Simulation summary

RS-DDH predicts that beta-SrGeP$_2$O$_8$ has a calculated smallest direct gap of 8.429 eV.
LDA gives Cu$_2$CdSiO$_4$ [C2/m] an E$_f$ of -1.61 eV/atom.
LDA gives FeSi [Pm-3m] a cell volume per atom of 10.0 Å³/atom.
SOGGA gives CaCu$_4$P$_2$ [R$\bar{3}$m] (lattice parameters set to CaCu$_4$As$_2$ values) a D(E) averaged from about 0.2 eV below to about 0.2 eV above E$_F$ of 0.191 states/eV per atom.
LDA gives GeB$_2$Se$_4$ [I422] an E$_f$ of -0.07 eV/atom.
GGA-PBEsol gives elpasolite Cs$_2$NaLuF$_6$ a cell volume per atom of 17.9 Å³/atom.
GGA-PBEsol predicts that Ru$_5$Pb$_3$ [Cmmm] has a magnetic moment of 0.13 Bohr magnetons per atom.
r²SCAN gives TaNbW$_2$C$_2$ [P3m1] an ab-plane electron-phonon resistivity at 300 K of 13.43 uOhm cm, a 300 K lattice-scattering resistivity along c of 10.46 uOhm cm, a total EPC strength λ of 0.375 and an electronic mean free path at T = 300 K of 9.275 nm.
GGA-PBEsol predicts that Cd$_5$SeTe$_4$ [R$\bar{3}$m] has an elastic stiffness constant C$_{33}$ of 84.16 GPa, an elastic stiffness constant C$_{44}$ of 30.53 GPa, a ν$_H$ of 0.325, a longitudinal wave speed c$_L$ in a polycrystal of 3.499 km s⁻¹, a shear sound speed (polycrystalline) of 1.782 km s⁻¹ and a θ$_D$ from elastic constants of 200.7 K.
r²SCAN predicts that LiCd$_2$GaO$_4$ [I$\bar{4}$2m] (lattice parameters set to LiZn$_2$GaO$_4$ values) has a lowest ω$_{opt}$(Γ) (< 0 if imaginary) of 98.94 1/cm.
optB88-vdW predicts that TaIrGe [P-6m2] (remark: doubtful) has a mean Fermi speed of 4.561 10⁵ m/s.
LDA gives Co$_3$CuAl$_2$ [P4mm] (ε$_{biax}$ = +1.5% in the (001) plane) a D(E) averaged from about 0.2 eV below to about 0.2 eV above E$_F$ of 0.766 states/eV per atom, a DOS spin polarization near E$_F$ of -33.68 % and a maximum local spin moment of 1.252 μB.